Simulation summary

* hydroxylated rutile SnO2(110), with 4.7 terminal OH and 4.7 bridging OH per nm², ordered monolayer of the aminosilane C14H16F17NSi (O-H* + R-SiMe2(NMe2) → O-SiMe2R* + HNMe2, R = 1H,1H,2H,2H-perfluorodecyl), 3.11 molecules per nm², 2 per cell: BEEF-vdW on rev-vdW-DF2 geometries (remark: not checked against measurements; sensitive to the slab's thickness) average reaction energy per adsorbate (uncoated surface and gas as reference, negative = favourable) -0.74 eV
* bare (110) surface of RuAl, ordered monolayer of the thiol C12H26S (R-SH → RS* + ½ H2, R = dodecyl), 3.19 molecules per nm², 2 per cell: optB88-vdW on rev-vdW-DF2 geometries (remark: not checked against measurements; r2SCAN+rVV10's magnetism here may be an artefact) average reaction energy per adsorbate (uncoated surface and gas as reference, negative = favourable) -3.27 eV